Calculated properties

crystal & space group & case & functional & remark & result \\
\hline
amorphous In-Ga-Zn oxide (In:Ga:Zn = 4:1:1) & - & O atom (bonded to 3 In and 1 Zn at 2.01 to 2.44 Å), defect-free, quenched sample 4 & LAK on r²SCAN geometries & such values missed their lab check; a learned potential made the glass & C_Q(¹⁷O) 3.71 MHz \\
InGaZnO4 & #10 & Ga-site Ag, Ga and Zn ordered in rows, charge -1, spin 1/2, about Cs symmetry, nucleus: Ag with 5 O at 2.09 to 2.23 Å, part of the defect and with the most spin & PBEsol on HSE06 geometries & - & Voronoi spin population of the atom 0.411 electrons \\
bare W(110) & - & MoOF4 adsorbed on a full inhibitor layer of aniline (bound by aniline → C6H6N* + ½ H2; 2.0 per nm²), less one molecule per cell,, 1.48 nm² cell & transition-state theory on r²SCAN+rVV10 & not checked against measurements; with estimated vibrations & activation energy for molecular desorption from the Arrhenius equation at 400 °C 4.81 eV; log10 of the pre-exponential for desorption of the adsorbed molecule without reaction, in s⁻¹, at 400 °C 18.5; common logarithm of k_des in s⁻¹ for the molecularly adsorbed species leaving intact at 250 °C -27.9; common logarithm of k_des in s⁻¹ for the molecularly adsorbed species leaving intact at 400 °C -17.5; common logarithm of k_des in s⁻¹ for the molecularly adsorbed species leaving intact at 550 °C -11.0 \\
aqueous cleavage of the Sn-O bond of Sn(CH3)(OH)2-OSn(OH)2CH3 (a cluster model of a tin-oxo resist) by acetic acid & - & +3 explicit H₂O, c(etchant) = 1 mol/L, metal first coordinates the entering group, alternative to the most favorable path found & ωB97M-V/C-PCM//B3LYP-D4 & this method missed its lab check; rough, as a constrained structure stands in for a saddle; the metal has fewer neighbors than in many solids, so may react far more easily than its film; the metal may hold too few waters; ωB97M-V's barriers on metals are below measured ones; forms with a further bridge, which can be much lower, were left out & effective activation Gibbs energy at 25 °C (maximum rise above the lowest preceding minimum, reactants included) 40.8 kJ/mol \\